According to r2SCAN, CaCuF6 (R-3) has a net magnetic moment of 0.12 μB/atom.
According to BEEF-vdW, intermetallic MnRh (Pm-3m, cubic) has a net magnetic moment of 2.07 μB/atom.
At the r2SCAN level, Mn2Ga3 (P4/m) (spins alternating (001) planes) shows a net magnetic moment of 0.00 μB/atom.
According to r2SCAN, MnRh2Se4 (manganese rhodium selenide) (C2/m, monoclinic) (in the CoRh2Se4 lattice) has a net magnetic moment of 0.71 μB/atom.
At the PBEsol level, Fe4PtPd3 (P4/mmm) (on the lattice of Fe4CoPd3) shows a net magnetic moment of 1.61 μB/atom.
According to rSCAN, pyrochlore Lu2Ru2O7 has a net magnetic moment of 0.36 μB/atom.
At the r2SCAN+rVV10 level, MnIrO4 (P2/m) (+2% biaxial strain in the (100) plane) (remark: doubtful) shows a net magnetic moment of 0.33 μB/atom.
According to PBEsol, UAgSn (P63/mmc) has a net magnetic moment of 0.92 μB/atom.
At the PBEsol level, intermetallic Mn2Co3Al (Cmmm, orthorhombic) (uniaxial [001] strain of -0.5%) shows a net magnetic moment of 1.34 μB/atom.
At the r2SCAN level, CuS2C2O6H6 (P-1) shows a net magnetic moment of 0.06 μB/atom.
At the optB86b-vdW level, Hf2TaV3C4 (hafnium tantalum vanadium carbide) (P-3m1, trigonal) shows a net magnetic moment of 0.20 μB/atom.
At the HSE06+D3(BJ) level, C20H16Br4FeS8Se8 (P-1) (-2.4% biaxial strain in the (010) plane) shows a net magnetic moment of 0.09 μB/atom.
According to r2SCAN, intermetallic CoNi5Cu4 (P4/mmm, tetragonal) has a net magnetic moment of 0.40 μB/atom.
At the OFR2 level, Fe3Si2 (iron silicide) (R-3m, rhombohedral) (-0.75% equibiaxial strain in (0001)) shows a net magnetic moment of 0.98 μB/atom.
At the HSE06 level, cubic CuRh2O4 shows a net magnetic moment of 0.14 μB/atom.
According to SOGGA, Mo2Zr2S5Te3 (P3m1, trigonal) (in the Mo2W2S5Te3 lattice) has a net magnetic moment of 0.03 μB/atom.